Crystal; Symmetry; Theory; Result
HfTiSn; P63/mmc; r2SCAN; "interband ε2 (0.5 eV) 88; interband ε2 (0.75 eV) 58; interband ε2 (1 eV) 40; interband ε2 (1.25 eV) 32; interband ε2 (1.5 eV) 27; interband ε2 (2 eV) 16"
Sr5YS6; C2/m; r2SCAN+rVV10; "interband ε2 (3 eV) 0.08; interband ε2 (5 eV) 3.7"
La2Cu4GaSi3; P-4m2; r2SCAN; "interband ε2 (3 eV) 13; interband ε2 (5 eV) 8.9"
Ta4GaC3; P63/mmc; r2SCAN; "interband ε2 (3 eV) 19; interband ε2 (5 eV) 9.5"
Sc2Pd4CuSn; R-3m; r2SCAN; "interband ε2 (3 eV) 11; interband ε2 (5 eV) 7.0"
TiPtGa2; P4/mmm; r2SCAN; "interband ε2 (0.5 eV) 27; interband ε2 (0.75 eV) 40; interband ε2 (1 eV) 38; interband ε2 (1.25 eV) 27; interband ε2 (1.5 eV) 23; interband ε2 (2 eV) 18"
Ta4Cr3; P6/mmm; r2SCAN; "interband ε2 (3 eV) 21; interband ε2 (5 eV) 9.2"
Y8PtTe4Se3; R-3m; r2SCAN+rVV10; "interband ε2 (0.5 eV) 42; interband ε2 (0.75 eV) 31; interband ε2 (1 eV) 18; interband ε2 (1.25 eV) 11; interband ε2 (1.5 eV) 8.5; interband ε2 (2 eV) 6.3"
Cu2ZrGa; Fm-3m; r2SCAN; "interband ε2 (3 eV) 13; interband ε2 (5 eV) 14"
MgRh2Ge; Fm-3m; r2SCAN; "interband ε2 (0.5 eV) 11; interband ε2 (0.75 eV) 21; interband ε2 (1 eV) 24; interband ε2 (1.25 eV) 21; interband ε2 (1.5 eV) 18; interband ε2 (2 eV) 15"
Sc2Rh3Al; Cmmm; r2SCAN; "interband ε2 (3 eV) 8.6; interband ε2 (5 eV) 15"
BiNbNiSe3; P21/m; r2SCAN; "interband ε2 (0.5 eV) 37; interband ε2 (0.75 eV) 30; interband ε2 (1 eV) 15; interband ε2 (1.25 eV) 13; interband ε2 (1.5 eV) 12; interband ε2 (2 eV) 15"